Computed values

At the r²SCAN level, Co2NiRuSi8 [Pmm2] (remark: doubtful: the cell and its end members may not have kept one structure) shows an alloy formation enthalpy from the Pmmn parent compounds CoNiSi$_{4}$ and CoRuSi$_{4}$ of 17.86 meV atom⁻¹.